Within GGA-PBEsol, V substituting for Mo (site 1 of 2) in Zn3Mo2O9 [P21/m] (1 in 4) is found to have a total spin magnetic moment of the cell of 0.968 μB and a largest local spin magnetic moment μ_spin of 0.153 μB.

Within mBEEF, a Fe_{V} center in L12 VPd3 (1 of 8 replaced) (remark: doubtful) is found to have a total spin magnetic moment of the cell of 15.37 μB.

A Ni_{Ag} center in LaAgCdP2 [No. 156] (1 of 9 replaced) was studied in GGA-PBEsol (remark: doubtful: the k-mesh, or the interpolation on it, may be too coarse), where its total spin magnetic moment of the cell equals 0.500 μB and its largest local spin magnetic moment μ_spin equals 0.230 μB.

A neutral V_{P} center (8-fold site) in Rb3KCu2P2 [No. 6] (simulation box of 32 atoms) was studied in r²SCAN, where its total spin magnetic moment of the cell equals 1 μB and its largest local spin magnetic moment μ_spin equals 0.050 μB.

A neutral O_{i} center in Ag3MnP2O8 [No. 2] (simulation box of 42 atoms) was studied in DD-r2SCANH (remark: doubtful: the run may have ended in a false, metastable or unconverged electronic or spin state), where its total spin magnetic moment of the cell equals 14 μB.

A neutral Br_{i} center in Rb2NaScBr6 [No. 87] (simulation box of 30 atoms) was studied in r2SCAN+rVV10, where its total spin magnetic moment of the cell equals 1 μB and its largest local spin magnetic moment μ_spin equals 0.381 μB.

Within GGA-PBEsol, a Si_{Al} center (next to 4 Sb) in In2AlAsSb2 [No. 156] (Si doping level: 25%) (remark: doubtful) is found to have a total spin magnetic moment of the cell of 0.157 μB and a largest local spin magnetic moment μ_spin of 0.053 μB.

A Ge_{P} center (site 1 of 2) in Al2NP [No. 8] (1 of 8 replaced) was studied in r2SCAN+rVV10 (remark: doubtful), where its total spin magnetic moment of the cell equals 0.333 μB and its largest local spin magnetic moment μ_spin equals 0.069 μB.

Within TASK, a Sn_{Ir} center in CsBaIrH6 [No. 216] (1 of 8 replaced) is found to have a total spin magnetic moment of the cell of 1.013 μB and a largest local spin magnetic moment μ_spin of 0.025 μB.

Within r²SCAN, an As_{O} center (site 1 of 4) in Ba2ZnO3 [No. 15] (1 of 12 replaced) (remark: doubtful) is found to have a total spin magnetic moment of the cell of 0.500 μB and a largest local spin magnetic moment μ_spin of 0.185 μB.

Within r²SCAN, As substituting for Po (site 2 of 2) in Cs3PoSe [P-6] (1 in 6) is found to have a total spin magnetic moment of the cell of 1 μB.

Within r²SCAN, a Mn_{Cr} center in CrN [No. 139] (1 of 16 replaced) (remark: doubtful: the moment doesn't fit the electron count, so bands are partly filled on this k-mesh) is found to have a total spin magnetic moment of the cell of 0.815 μB and a largest local spin magnetic moment μ_spin of 3.207 μB.

Pd substituting for Al in V3Al [Pm-3n] (1 in 8) was studied in r²SCAN (remark: doubtful), where its total spin magnetic moment of the cell equals 7.91 μB.

Na3Ag3Mn3Te5S [No. 157] (intermediate defect pair) was studied in r2SCAN+rVV10 (remark: not the ground state), where its total spin magnetic moment of the cell equals 30 μB and its largest local spin magnetic moment μ_spin equals 4.484 μB.

A S_{O} center (site 4 of 4) in SrVSi2O7 [No. 63] (1 of 28 replaced) was studied in GGA-PBEsol, where its total spin magnetic moment of the cell equals 4 μB and its largest local spin magnetic moment μ_spin equals 0.733 μB.

Fe3Nb3SO11 [No. 1] (distant dopant pair) was studied in GGA-PBEsol (remark: not the ground state), where its total spin magnetic moment of the cell equals 28 μB, its largest local spin magnetic moment μ_spin equals 3.774 μB and its pairwise interaction energy ΔE_int (positive = repulsive) equals 0.071 eV.